First-principles data

Calculations on VOF₂ (space group No. 3) with r2SCAN+U yield an average net Bader charge per V atom of 2.28 e, an average net Bader charge per O atom of -0.86 e and an average net Bader charge per F atom of -0.71 e.
Calculations on Y4Ni3Ge12 (space group Pmm2) with DFT-r2SCAN yield an average net Bader charge per Y atom of 1.67 e, an average net Bader charge per Ni atom of -0.57 e and an average net Bader charge per Ge atom of -0.41 e.